Computed values

With a collision-limit estimate on PBE0-D3(BJ), we obtain for the gas-phase reaction Pb(OH)2 → Pb(OH) + OH (remark: not checked against measurements) a log₁₀ of the upper-bound high-pressure-limit rate coefficient in s⁻¹ at 200 °C of -17.8, a log₁₀ of the upper-bound high-pressure-limit rate coefficient in s⁻¹ at 300 °C of -11.7 and a log₁₀ of the upper-bound high-pressure-limit rate coefficient in s⁻¹ at 400 °C of -7.4.

With a collision-limit estimate on r2SCAN-D4//PBE0-D3(BJ), we obtain for the gas-phase reaction SnCl4 → SnCl3 + Cl (remark: not checked against measurements) a log₁₀ of the upper-bound high-pressure-limit rate coefficient in s⁻¹ at 200 °C of -19.8, a log₁₀ of the upper-bound high-pressure-limit rate coefficient in s⁻¹ at 300 °C of -13.3 and a log₁₀ of the upper-bound high-pressure-limit rate coefficient in s⁻¹ at 400 °C of -8.7.